Simulation summary

LAK on r²SCAN geometries gives an H atom (neighbours Zn at 1.71 Å (which has 3 O), Zn at 1.73 Å (3 O); nearest O at 2.71 and 2.90 Å) at an O vacancy holding two H (charge +2; as one H on metal and a hydroxyl; the missing O was bonded to 1 In, 1 Ga and 2 Zn; nearest metals Zn at 1.8 Å, Zn at 2.0 Å, Ga at 2.2 Å, In at 2.9 Å and Zn at 3.3 Å) in non-crystalline In–Ga–Zn oxide with [In]:[Ga]:[Zn] = 2:1:2 (remark: such values missed their lab check, which had only other elements; a learned potential made the glass) a quadrupole coupling C_Q of ²H of -0.040 MHz and a field-gradient asymmetry η of 0.88.
r²SCAN+rVV10 with HSE06 band edges + a polaron self-interaction correction gives the point defect Sb_Se in wurtzite cadmium selenide (in the growth that favours it most, with chemical potentials relative to the elements of 0 eV for Sb and -1.29 eV for Se) (remark: not checked against measurements) a formation energy with Fermi level at valence band top (charge 0) of 1.20 eV and a formation energy with Fermi level in mid gap of 1.20 eV.
PBE0-D3(BJ) predicts that gaseous MoOF4 has a Mo-O distance (centre to ligand) of 1.636 Å, a Mo-F distance (centre to ligand) of 1.833 Å, an intrinsic atomic orbital charge on the central Mo of 2.17 e and a Bader charge on the central Mo of 3.05 e.
BEEF-vdW on rescaled rev-vdW-DF2 geometries predicts that nitrogen interstitial in the subsurface region of Rh(100) (1.7 N atoms/nm², most stable site 2.15 to 4.3 Å deep) (remark: the same calculation in rev-vdW-DF2 missed its lab check on pure metals) has an absorption energy (N taken from gaseous NH3 minus 3/2 H2, negative if exothermic) of 2.58 eV and an energy relative to N on the surface of 2.00 eV.
HSE06 on r²SCAN geometries gives a Zn atom (bonded to 5 O at 1.94 to 2.23 Å) in low-density a-InGaZnO4 (ρ = 5.53 g/cm³) (defect-free, quenched sample 2) (remark: such values missed their lab check; a learned potential made the glass) a quadrupole coupling C_Q of ⁶⁷Zn of 16.9 MHz.
transition-state theory on rev-vdW-DF2//r²SCAN+rVV10 predicts that the reaction Ru(EtCp)2 → C14H17Ru* + H* (by C-H scission; Ru(EtCp)2 = bis(ethylcyclopentadienyl)ruthenium) at a full inhibitor layer of bis(dimethylamino)dimethylsilane (bound by SiMe2(NMe2)2 → SiC6H17N2* + ½ H2; 1.9 per nm²), less one molecule per cell, on bare Ru(0001) (1.57 nm² cell, gas at 10 Pa) (remark: not checked against measurements; an unconfirmed saddle; with estimated vibrations) has a Arrhenius activation energy of the reaction from the adsorbed state (250 °C) of 0.29 eV, a log10 of the rate constant of the reaction from the adsorbed state in s⁻¹ (250 °C) of 10.1, a log10 of the reverse rate constant in s⁻¹ (250 °C) of 9.7 and a log10 of the reaction probability per collision (250 °C) of -0.2.
rev-vdW-DF2 predicts that the surface reaction H2O(ads) + I(ads) → HI(ads) + OH(ads) on the Si-terminated (011) surface of MnP-type RhSi (lattice parameters b < a < c) (remark: not checked against measurements) has a reaction energy (each species adsorbed separately) of 0.40 eV.
HSE06 on r²SCAN geometries gives the perfect dislocation with an angle of 60° between Burgers vector and line direction in cubic zinc selenide (ZnSe) (No. 216) (Burgers vector 1/2⟨110⟩, line along ⟨110⟩, glide plane (111), lowest core structure found, dipole array with cores 19 Å apart) (remark: not checked against measurements; the cell has little or no gap, so it may not be converged; a split core, whose energy depends on the cell) a line energy (core and elastic parts, mean of the Se and Zn cores) of 0.796 eV/Å.